Calculated properties

Crystal, Space group, Case, Functional, Remark, Result
orthorhombic TiMoSi, Ima2, -, AM05, -, density of electronic states g(E) within roughly 0.2 eV on either side of the Fermi level 0.704 states/eV per atom
Sc2RuPd, P4/mmm, -, DFT-HSE06, doubtful, density of electronic states g(E) within roughly 0.2 eV on either side of the Fermi level 0.213 states/eV per atom
rhombohedral Si₂GeSn, R3m, (0001) in-plane biaxial strain of +0.8%, AM05, -, density of electronic states g(E) within roughly 0.2 eV on either side of the Fermi level 0.039 states/eV per atom
monoclinic TiP₄, C2/m, -, DFT (LDA), -, density of electronic states g(E) within roughly 0.2 eV on either side of the Fermi level 0.442 states/eV per atom; ħω_p (directional average) 3.799 eV; direction-averaged ρλ 16.73 10⁻¹⁶ Ω m²
orthorhombic AgYGaSn, Pmmm, in the MgYGaSn lattice, DFT-HSE06, -, density of electronic states g(E) within roughly 0.2 eV on either side of the Fermi level 0.332 states/eV per atom; average Fermi velocity 8.410 10⁵ m/s
trigonal Ga₂NAs, P3m1, (0001) in-plane biaxial strain of -1%, DFT-HSE06, -, "density of electronic states g(E) within roughly 0.2 eV on either side of the Fermi level 0.095 states/eV per atom; E(ε) − E(0) 2.251 meV per atom; average in-plane normal stress (+ tensile, − compressive) -2.172 GPa"
hexagonal ZrPdSi, P6̄2m, -, vdW-DF3-opt2, -, density of electronic states g(E) within roughly 0.2 eV on either side of the Fermi level 0.441 states/eV per atom
cubic TiRhCuGa, F4̄3m, (111) in-plane biaxial strain of -2.4%, DFT-HSE06, -, "density of electronic states g(E) within roughly 0.2 eV on either side of the Fermi level 0.595 states/eV per atom; average Fermi velocity 3.829 10⁵ m/s; E(ε) − E(0) 15.18 meV per atom; average in-plane normal stress (+ tensile, − compressive) -7.751 GPa"
tetragonal TiVC, P4/nmm, in the TiVN lattice, SCAN, -, density of electronic states g(E) within roughly 0.2 eV on either side of the Fermi level 0.706 states/eV per atom
tetragonal Zr₃V₂Zn, P4/mmm, in the Zr₃Ti₂Zn lattice, DFT (LDA), -, density of electronic states g(E) within roughly 0.2 eV on either side of the Fermi level 1.417 states/eV per atom
ZrTa5Pt2, P-4m2, on the lattice of TiTa5Pt2, LAK, -, density of electronic states g(E) within roughly 0.2 eV on either side of the Fermi level 0.665 states/eV per atom
tetragonal Ta₂V, I4/mmm, in the Ta₂Nb lattice, MS-PBEl, -, density of electronic states g(E) within roughly 0.2 eV on either side of the Fermi level 1.701 states/eV per atom; average Fermi velocity 3.650 10⁵ m/s
PdIn4Sb, C2/m, -, DFT-HSE06, -, density of electronic states g(E) within roughly 0.2 eV on either side of the Fermi level 0.368 states/eV per atom
tetragonal SrZn₂AgGa, I4mm, in the SrZn₂InGa lattice, rev-vdW-DF2, -, density of electronic states g(E) within roughly 0.2 eV on either side of the Fermi level 0.518 states/eV per atom
monoclinic HfMnAu₄, C2/m, sheared by +1.5% between the [010] and [100] axes, DFT-HSE06, -, density of electronic states g(E) within roughly 0.2 eV on either side of the Fermi level 0.272 states/eV per atom; spin polarization near E_F 15.17 %; maximum site-projected spin moment 4.542 μB; E(ε) − E(0) 0.961 meV per atom; shearing stress 1.138 GPa
tetragonal ScHfAu₄, P4/mmm, -, r²SCAN+SOC, -, density of electronic states g(E) within roughly 0.2 eV on either side of the Fermi level 0.223 states/eV per atom
SrAlF6, Fm-3m, +3.6% biaxial strain in the (001) plane, OFR2, -, "density of electronic states g(E) within roughly 0.2 eV on either side of the Fermi level 1.735 states/eV per atom; E(ε) − E(0) 17.71 meV per atom; average in-plane normal stress (+ tensile, − compressive) 4.004 GPa"
hexagonal VB₂, -, +3% uniaxial deformation along [0001], DFT-PBEsol, -, density of electronic states g(E) within roughly 0.2 eV on either side of the Fermi level 0.438 states/eV per atom; average Fermi velocity 4.662 10⁵ m/s; E(ε) − E(0) 9.454 meV per atom; uniaxial tensile stress (negative in compression) 13.22 GPa
MoCoRh5Ga, Pmmm, -, HSEsol, -, density of electronic states g(E) within roughly 0.2 eV on either side of the Fermi level 0.370 states/eV per atom
PtRh2Cd, Cmmm, -, DFT (LDA), -, density of electronic states g(E) within roughly 0.2 eV on either side of the Fermi level 1.070 states/eV per atom; average Fermi velocity 3.872 10⁵ m/s
orthorhombic WP₂, -, (100) in-plane biaxial strain of +1%, DFT-PBEsol, -, "density of electronic states g(E) within roughly 0.2 eV on either side of the Fermi level 0.180 states/eV per atom; E(ε) − E(0) 3.932 meV per atom; average in-plane normal stress (+ tensile, − compressive) 4.279 GPa"
monoclinic W₃Mo₅, C2, in the Ta₃Mo₅ lattice, DFT-PBEsol, -, density of electronic states g(E) within roughly 0.2 eV on either side of the Fermi level 0.570 states/eV per atom
HfTaMoRu, P4mm, -, TPSS, -, density of electronic states g(E) within roughly 0.2 eV on either side of the Fermi level 0.745 states/eV per atom; average Fermi velocity 3.977 10⁵ m/s
orthorhombic BaPtInSn₂, Imm2, -, GAM, -, density of electronic states g(E) within roughly 0.2 eV on either side of the Fermi level 0.461 states/eV per atom
hexagonal VAuAl, P6₃/mmc, -, DFT-PBEsol, not the ground state, density of electronic states g(E) within roughly 0.2 eV on either side of the Fermi level 1.095 states/eV per atom; spin polarization near E_F 27.86 %; VRH shear modulus G 64.39 GPa; E_Hill 168.3 GPa; C11 257.6 GPa; C12 114.3 GPa
hexagonal Ca₃Al₄Zn₂, P6̄2m, in the Ca₃Al₄Sn₂ lattice, DFT-HSE06, doubtful, density of electronic states g(E) within roughly 0.2 eV on either side of the Fermi level 0.358 states/eV per atom
tetragonal SrPd₂Au₄, I4/mmm, -, DFT-r2SCAN, -, density of electronic states g(E) within roughly 0.2 eV on either side of the Fermi level 0.331 states/eV per atom
tetragonal Ta₅Mn, P4/mmm, -, DFT (LDA), -, density of electronic states g(E) within roughly 0.2 eV on either side of the Fermi level 0.890 states/eV per atom
tetragonal SrRuP, P4/nmm, -, SCAN, -, density of electronic states g(E) within roughly 0.2 eV on either side of the Fermi level 0.515 states/eV per atom
AuAg2In, P4/mmm, -, DFT-HSE06, -, density of electronic states g(E) within roughly 0.2 eV on either side of the Fermi level 0.235 states/eV per atom; average Fermi velocity 14.48 10⁵ m/s
tetragonal RhNiCu₆, P4/mmm, -, DFT-HSE06, -, density of electronic states g(E) within roughly 0.2 eV on either side of the Fermi level 0.398 states/eV per atom
TiTaAl2, Cmmm, -, DFT-PBEsol, -, density of electronic states g(E) within roughly 0.2 eV on either side of the Fermi level 0.648 states/eV per atom; average Fermi velocity 4.123 10⁵ m/s; VRH shear modulus G 71.16 GPa; E_Hill 183.4 GPa; ν (Hill average) 0.288; longitudinal sound velocity v_l (polycrystalline) 5.719 km/s